First-principles data

| crystal | symmetry | case | theory | E_vac − E_F [eV] |
|---|---|---|---|---|
| Ti3MoIr2 | P-3m1 | (10-14) surface | r²SCAN | 3.8 |
| hexagonal InLaSr | P63/mmc, No. 194 | (11-24) surface plane | r²SCAN | 2.8 |
| tetragonal MoTa2 | I4/mmm, No. 139 | (103) surface plane | r2SCAN+rVV10 | 4.9 |
| SnTe5 | P-3m1 | (11-22) surface | r2SCAN+rVV10 | 4.7 |
| tetragonal Al2Co3Fe | P4/mmm, No. 123 | (102) surface plane | r²SCAN | 4.4 |
| tetragonal FePd8 | I4/mmm, No. 139 | (411) surface plane | r²SCAN | 4.9 |
| V5Si3 | I4/mcm | (211) surface | PBEsol | 4.5 |
| monoclinic Ge5Ti3V3 | C2/m, No. 12 | (100) surface plane | r²SCAN | 4.5 |
| PdBi | P63/mmc | (10-10) surface | r2SCAN+rVV10 | 4.3 |
| tetragonal La5RuTe4 | I4/m, No. 87 | (110) surface plane | r²SCAN | 3.1 |
| tetragonal B2MoNb2 | P4/mbm, No. 127 | (301) surface plane | r²SCAN | 4.1 |
| tetragonal La2SbTe3 | P4/nmm, No. 129 | (110) surface plane | r2SCAN+rVV10 | 4.0 |
| orthorhombic AlHfMo | Cmcm, No. 63 | (110) surface plane | r²SCAN | 4.5 |
| PbTb5Te4 | I4/m | (130) surface | r2SCAN+rVV10 | 3.3 |
| rhombohedral Cu3Li2Zn | R-3m, No. 166 | (10-17) surface plane | r²SCAN | 3.7 |
| cubic perovskite BaMoO3 | Pm-3m | (210) surface | r²SCAN | 2.4 |